Computed values

Within HSE06 hybrid DFT, the (100) facet of calcium tungstate (CaWO4) in I4_1/amd (11.0 Å film) is found to have a valence band maximum below the vacuum level of 8.6 eV.

Within r²SCAN+D3(BJ), BaSrBiAt in R3m is found to have a calculated widest gap in the density of states around E_F of 1.317 eV and a calculated energy gap between occupied and unoccupied states of 1.317 eV.

A neutral Fe vacancy (V_Fe) (next to 8 Fe) in Fe7Rh in Im-3m (32-atom cell) was studied in GGA-PBEsol, where its electronic density of states near the Fermi level (within about 0.4 eV) equals 0.939 states/eV per atom, its DOS spin polarization near E_F equals 10.39 %, its total magnetization of the cell equals 69.42 μ_B and its maximum local spin moment equals 2.644 μ_B.

Within optB88-vdW, TaMoReSe6 in Cm is found to have a V/N of 22 Å3/atom.

Within revTPSS, S incorporated on the O sublattice (S_O) in Li8TaO6 in R-3 (16.7% S) is found to have an electronic density of states near the Fermi level (within about 0.4 eV) of 0.282 states/eV per atom.

Within GGA-PBEsol, the (100) surface of SiSn in Pnnm (12.0 Å film, hydrogen-capped) is found to have a calculated band-gap energy of 1.1 eV.

Within HSE06 hybrid DFT, the (110) facet of Nb3Au in P4/mmm (9.5 Å film) is found to have a work function of 4.3 eV.

Within r2SCAN meta-GGA, Pb incorporated on the Pt sublattice (Pb_Pt) in L12 PtCu3 (1 in 8) is found to have an electronic density of states near the Fermi level (within about 0.4 eV) of 0.291 states/eV per atom.